Computed values

Formula & Case & Method & Remark & Result \\
\hline
pristine TiN (100) facet & C atom (bonded to O and Mo; one of 5 alike) of intact adsorbed Mo(CO)6, coverage 0.86 per nm² & r²SCAN ΔSCF on r²SCAN+rVV10 geometries & its lab check passed, but had no case like this; a charge-transfer final state, so the main line may lie higher & binding energy of the C 1s photoemission line (zero at the Fermi level, calibrated using one measured line) 286.56 eV \\
gaseous diisopropyltellurium (Te(iPr)2) & C atom (bonded to H, 2 C and Te; one of 2 alike), isolated molecule & HSE06 ΔSCF on r²SCAN+rVV10 geometries & its lab check passed, but lacked some of these elements & C 1s core-electron binding energy (CEBE) relative to vacuum after calibration to a single measured line 290.51 eV; E$_B$(C 1s) − E$_B$(C 1s of C bonded to 4 H in gas-phase CH$_4$) -0.33 eV \\
hydrogen-passivated Si(110) surface with one H per outermost Si atom & C atom (in C5H9O2; bonded to 2 C and O) of reacted acetylacetone (enol) (turned into C5H9O2 (with H from the slab, on Si)), coverage 0.80 per nm² & PBEsol ΔSCF on r²SCAN+rVV10 geometries & other products may be lower & C 1s core-level binding energy (CLBE, from the surface's pre-adsorption vacuum level, aligned to one measured peak) 290.98 eV \\
α-cristobalite SiO$_2$(101) surface with 4.9 single silanol groups per nm² & C atom (in C7H12HfNO2; bonded to H, 2 C and Hf; one of 5 alike) of the adsorbed product of the step O-Hf(C5H5)(NMe2)2* + H2O2 → O-Hf(C5H5)(NMe2)(OOH)* + HNMe2 (earlier: HfCp(NMe2)3 binds at O-H and loses NMe2 as HNMe2), coverage 0.61 per nm² & HSE06 ΔSCF on r²SCAN+rVV10 geometries & its lab check passed, but had no case like this; the product may have lower forms & C 1s core-level binding energy (CLBE, from the surface's pre-adsorption vacuum level, aligned to one measured peak) 290.07 eV \\
H/Ru(0001) (1 ML, fcc hollow) & C atom (in C5H9N2, which has no bond to the surface; bonded to 3 H and N; one of 2 alike) of reacted 1,3-dimethylimidazol-2-ylidene (turned into C5H9N2 (with H from the slab, with no bond to the surface)), coverage 0.99 per nm² & PBEsol ΔSCF on r²SCAN+rVV10 geometries & its lab check passed, but had no case like this; other products may be lower; the hole is probably overscreened in this small cell; a charge-transfer final state, so the main line may lie higher & binding energy of the C 1s photoemission line (zero at the Fermi level, calibrated using one measured line) 287.22 eV \\
clean Co(0001) & C atom (in CH3; bonded to 3 H, and to 3 Co of the surface; one of 2 alike) of reacted Pt(MeCp)Me3 (split into C7H10Pt (on Co) and 2 × CH3 (on Co)), coverage 1.19 per nm² & r²SCAN ΔSCF on r²SCAN+rVV10 geometries & its lab check passed, but had no case like this; other products may be lower & binding energy of the C 1s photoemission line (zero at the Fermi level, calibrated using one measured line) 283.56 eV \\
hydroxylated α-Al$_2$O$_3$(0001) termination with 15.3 μ-OH/nm² & C atom (in C6H6N; bonded to N and 2 C) of the adsorbed product of the step OH* + aniline → NHPh* + H2O, coverage 0.73 per nm² & r²SCAN ΔSCF on r²SCAN+rVV10 geometries & the product may have lower forms & C 1s core-level binding energy (CLBE, from the surface's pre-adsorption vacuum level, aligned to one measured peak) 289.61 eV \\
pristine NiAl (110) facet & C atom (bonded to 3 H and Al, and to Al of the surface) of intact adsorbed AlMe3, coverage 1.08 per nm² & RPBE ΔSCF on r²SCAN+rVV10 geometries & its lab check passed, but had no case like this & binding energy of the C 1s photoemission line (zero at the Fermi level, calibrated using one measured line) 283.44 eV \\
clean m-HfO$_2$($\bar{1}$11) & C atom (bonded to 3 H and C; one of 4 alike) of intact adsorbed Hf(NEtMe)4, coverage 0.76 per nm² & HSE06 ΔSCF on r²SCAN+rVV10 geometries & its lab check passed, but had no case like this & C 1s core-level binding energy (CLBE, from the surface's pre-adsorption vacuum level, aligned to one measured peak) 289.89 eV \\
bare Mo(110) & C atom (in C6H18N3Ti; bonded to 3 H and N; C-N 1.44 Å) of the adsorbed product of the step Ti(NMe2)4 → Ti(NMe2)3* + NMe2*, coverage 0.89 per nm² & RPBE ΔSCF on r²SCAN+rVV10 geometries & its lab check passed, but had no case like this; the product may have lower forms; the hole is probably overscreened in this small cell & binding energy of the C 1s photoemission line (zero at the Fermi level, calibrated using one measured line) 285.63 eV \\
clean a-InGaZnO$_4$ slab & C atom (bonded to 3 H and Al, and to In of the surface) of intact adsorbed AlMe3, coverage 0.86 per nm² & PBEsol ΔSCF on r²SCAN+rVV10 geometries & its lab check passed, but had no case like this; one small patch, and a learned potential made the glass; at best metastable, as a reacted form is lower & C 1s core-level binding energy (CLBE, from the surface's pre-adsorption vacuum level, aligned to one measured peak) 289.60 eV \\
bare RuAl(110) & C atom (bonded to 3 H and C; one of 2 alike) of intact adsorbed HNEt2, coverage 1.00 per nm² & PBEsol ΔSCF on r²SCAN+rVV10 geometries & its lab check passed, but had no case like this & binding energy of the C 1s photoemission line (zero at the Fermi level, calibrated using one measured line) 284.90 eV \\
Ir(111), with a quarter layer of O in fcc hollows (2×2) & C atom (bonded to 3 H and N; C-N 1.46 Å; one of 8 alike) of intact adsorbed Ta(NMe2)5, coverage 0.98 per nm² & PBEsol ΔSCF on r²SCAN+rVV10 geometries & its lab check passed, but had no case like this; at best metastable, as a reacted form is lower & binding energy of the C 1s photoemission line (zero at the Fermi level, calibrated using one measured line) 285.35 eV \\
gaseous benzotriazole & C atom (bonded to N and 2 C; C-N 1.38 Å, C-C 1.40 to 1.41 Å), isolated molecule & RPBE ΔSCF on r²SCAN+rVV10 geometries & - & C 1s core-electron binding energy (CEBE) relative to vacuum after calibration to a single measured line 291.04 eV; E$_B$(C 1s) − E$_B$(C 1s of C bonded to 4 H in gas-phase CH$_4$) 0.20 eV \\
gaseous imidazole & C atom (bonded to H and 2 N), isolated molecule & PBEsol ΔSCF on r²SCAN+rVV10 geometries & - & C 1s core-electron binding energy (CEBE) relative to vacuum after calibration to a single measured line 291.95 eV; E$_B$(C 1s) − E$_B$(C 1s of C bonded to 4 H in gas-phase CH$_4$) 1.11 eV \\
clean Rh(111) & C atom (in C4O4W; bonded to O and W; one of 3 alike) of reacted W(CO)6 (split into C4O4W (on Rh) and 2 × CO (on Rh)), coverage 1.01 per nm² & r²SCAN ΔSCF on r²SCAN+rVV10 geometries & its lab check passed, but had no case like this; other products may be lower & binding energy of the C 1s photoemission line (zero at the Fermi level, calibrated using one measured line) 285.36 eV \\
gaseous methyl isocyanide (CNMe) & C atom (bonded to 3 H and N), isolated molecule & r²SCAN ΔSCF on r²SCAN+rVV10 geometries & - & C 1s core-electron binding energy (CEBE) relative to vacuum after calibration to a single measured line 293.39 eV; E$_B$(C 1s) − E$_B$(C 1s of C bonded to 4 H in gas-phase CH$_4$) 2.55 eV; C 1s initial-state shift vs. C bound to 4 H in CH$_4$(g) 2.67 eV; final-state component ΔE$_{final}$ of the C 1s shift from C bonded to 4 H in CH$_4$ gas -0.12 eV \\
clean CoSi$_2$(111) surface with Si–Co–Si trilayer termination & C atom (bonded to H and 2 C; one of 2 alike) of intact adsorbed pyrrole, coverage 0.91 per nm² & PBEsol ΔSCF on r²SCAN+rVV10 geometries & its lab check passed, but had no case like this & binding energy of the C 1s photoemission line (zero at the Fermi level, calibrated using one measured line) 284.50 eV \\
hydroxylated m-ZrO$_2$($\bar{1}$11) at a bridging OH coverage of 4.5 nm⁻² & C atom (in C5HF6O2; bonded to O and 2 C; one of 2 alike) of reacted hexafluoroacetylacetone (enol) (split into C5HF6O2 (on Zr) and H (on O)), coverage 0.75 per nm² & PBEsol ΔSCF on r²SCAN+rVV10 geometries & its lab check passed, but had no case like this; other products may be lower; less sure, as electrons probably drifted into a level that the hole pulls down & C 1s core-level binding energy (CLBE, from the surface's pre-adsorption vacuum level, aligned to one measured peak) 292.54 eV \\
pristine GaAs (110) facet & C atom (bonded to 2 H, O and C) of intact adsorbed EtOH, coverage 0.74 per nm² & HSE06 ΔSCF on r²SCAN+rVV10 geometries & its lab check passed, but had no case like this; less sure, as electrons probably drifted into a level that the hole pulls down & C 1s core-level binding energy (CLBE, from the surface's pre-adsorption vacuum level, aligned to one measured peak) 292.00 eV \\
bare Cu(111) & C atom (in C4H13AlN; bonded to 2 H, N and C) of reacted AlH3(NEtMe2) (split into C4H13AlN (on Cu) and H (on Cu)), coverage 1.14 per nm² & RPBE ΔSCF on r²SCAN+rVV10 geometries & its lab check passed, but had no case like this; other products may be lower; the hole is probably overscreened in this small cell & binding energy of the C 1s photoemission line (zero at the Fermi level, calibrated using one measured line) 286.39 eV \\
a-Si$_3$N$_4$ with 4.3 NH$_2$/nm² and 4.3 NH/nm² & C atom (in C4H8O; bonded to 2 H and 2 C; one of 2 alike) of reacted butanal (inserted into a surface Si-N bond), coverage 0.86 per nm² & r²SCAN ΔSCF on r²SCAN+rVV10 geometries & its lab check passed, but had no case like this; one small patch, and a learned potential made the glass; the surface is metastable, as it has a lower form; other products may be lower & C 1s core-level binding energy (CLBE, from the surface's pre-adsorption vacuum level, aligned to one measured peak) 289.07 eV \\
gaseous isobutene & C atom (bonded to 3 H and C; one of 2 alike), isolated molecule & r²SCAN ΔSCF on r²SCAN+rVV10 geometries & - & C 1s core-electron binding energy (CEBE) relative to vacuum after calibration to a single measured line 290.70 eV; E$_B$(C 1s) − E$_B$(C 1s of C bonded to 4 H in gas-phase CH$_4$) -0.14 eV; C 1s initial-state shift vs. C bound to 4 H in CH$_4$(g) 0.40 eV; final-state component ΔE$_{final}$ of the C 1s shift from C bonded to 4 H in CH$_4$ gas -0.54 eV \\